the aqueous cleavage of the Si-O bond of Si(OH)3-OSi(OH)3 (a cluster model of SiO2) by HCl, 3 further explicit waters, etchant at 1 mol/L, its parts already together, associative path by ωB97M-V/SMD//B3LYP-D4 (remark: this method missed its lab check; the change with temperature is unreliable) -> Gibbs energy barrier at 80 °C (largest rise from the reactants or any minimum reached first) 88.4 kJ/mol, log10 of the Eyring rate per bond in s⁻¹ (80 °C, 1 mol/L of preassociated etchant) -0.2
the aqueous cleavage of the Ge-O bond of GeCl2(OH)-OGeH3 (a cluster model of GeO2) by HF2⁻, 3 further explicit waters, etchant at 1 mol/L, an alternative to the lowest path found, associative path by PBE0-D3(BJ)/SMD//B3LYP-D4 (remark: this method missed its lab check) -> Gibbs energy barrier at 25 °C (largest rise from the reactants or any minimum reached first) 40.3 kJ/mol
CuAl (C2/m), jump of one host Al atom into a neighboring Al vacancy, 2.85 Å jump with fractional vector 0.19, -0.5, 0.08, from the 4i Al site whose nearest neighbor is Cu at 2.43 Å to an equivalent one, cell with β = 125° by r2SCAN (remark: not checked against measurements) -> energy barrier 0.57 eV
Mo(111) with one Mo atom 5.2 Å below the surface replaced by B by RPBE on rescaled rev-vdW-DF2 geometries (remark: the same calculation in rev-vdW-DF2 missed its lab check on pure metals) -> substitution energy (B taken from gaseous BH3 minus 3/2 H2, Mo returned to solid Mo) 1.35 eV
amorphous-phase HfF4, reaction Hf* + 4 F* + 3 H2(g) → Hf vacancy + HfH3F(g) + 3 HF(g) at a top Hf atom (originally bonded to 6 F), lateral cell area of 1.39 nm² by rev-vdW-DF2//r2SCAN+rVV10 (remark: r2SCAN+rVV10 missed its lab check on which materials etch; one site of one small amorphous model) -> overall reaction energy per atom removed 9.05 eV
the reaction CCHO* → HCO* + C* on Ir(111) by rev-vdW-DF2 -> C-C distance in the transition state (breaking bond) 2.00 Å, magnitude of the transition state's imaginary frequency (rigid slab) 302 cm-1, net Bader charge on the adsorbate in the transition state -0.66 e, zero-point correction to the forward barrier -0.04 eV
diamond cubic Si, Se on a lattice site neighboring an interstitial H atom, spin state with total moment 0 μB for defect charge +1 and 1 μB for defect charge 0 by HSE06 (remark: depends on the cell's size; such barriers missed their lab check, and real ones can be far lower) -> Marcus capture barrier (electron capture at charge +1) 0.00 eV
CoSi (P2_13), free-standing (100) nanofilm (thickness 1.75 nm), 32 atomic planes, top and bottom Co/Si-terminated and truncated 1.32 Å above the next Co/Si plane by r2SCAN (remark: magnetic here, unlike the bulk, perhaps spuriously; functionals differ widely on its moments) -> largest atomic magnetic moment 1.28 μB, lowest atomic magnetic moment (negative if opposed to the largest) -0.10 μB, net sum of the atomic magnetic moments (per 32-atom cell) 5.36 μB
intermediate in the mechanism of Ir(SiH3)(CO)3 + HCl formation from IrCl(CO)3 + SiH4 by vapor-phase silylation, singlet, of the bonds the reaction breaks or makes it has only Ir-Cl (old) and Ir-Si (new) by ωB97X-D3(BJ) -> H-Cl distance (bond that the reaction forms) 2.80 Å, H-Cl Mayer bond order (bond that the reaction forms) 0.03
In substituting for one Al atom at a depth of 2.3 Å in Al-terminated θ-CuAl2(001) by BEEF-vdW on rescaled rev-vdW-DF2 geometries (remark: the same calculation in rev-vdW-DF2 missed its lab check on pure metals) -> substitution energy (In taken from gaseous InH3 minus 3/2 H2, Al returned to solid Al) -1.21 eV, segregation energy (from the like site 4.7 Å deep, negative if this site is favored) 0.06 eV
calcium-doped tetragonal Hf0.5Zr0.5O2 (space group P42/nmc) with Ca on 6.25% of its cation sites and compensating vacancies on 3.12% of its O sites, fully relaxed, single Hf15Zr15Ca2O62 SQS by r2SCAN (remark: not checked against measurements; the tetragonal cell is distorted, and is tetragonal only on average) -> computed band gap (counting any defect levels) 4.44 eV
a-SiC:H with 42 at.% H (modeled as Si40C44H60), reaction Si-C + HF → Si-F + H-C of one molecule with one Si-C bond, at one typical 1.89 Å bond of the attacked SiC4 unit, leaving-group C attached to 2 H and 2 Si, its other bonds at 105°, 107° and 115° to this one by r2SCAN on r2SCAN+rVV10 geometries (remark: barely checked against measurements; the glass is a bond-switching model; probably about 0.2 eV too low, to judge by coupled cluster on molecules; the highest of 2 saddles; a higher saddle may lie on the way) -> transition-state energy (relative to the free gas and the empty glass) 2.05 eV, activation barrier (from the molecule's lowest state beside the bond) 2.22 eV